{"formula": "gas-phase CH2FCHF2 fragmenting into CHF2CHF and atomic hydrogen", "case": "parent molecule: 1,1,2-trifluoroethane", "xc": "ωB97M-V//ωB97X-D3(BJ)", "remark": "not checked against measurements", "0 K bond dissociation energy [eV]": 4.27}
{"formula": "appearance of F⁺ from gaseous CHF2CF2CHF2 under electron impact (co-products: CHF2CFCHF2 + 2 e⁻)", "case": "parent molecule: 1,1,2,2,3,3-hexafluoropropane", "xc": "B2GP-PLYP-D3(BJ)//ωB97X-D3(BJ)", "remark": "this method's mean absolute error is over its lab check's limit", "thermodynamic threshold energy at 0 K [eV]": 22.29}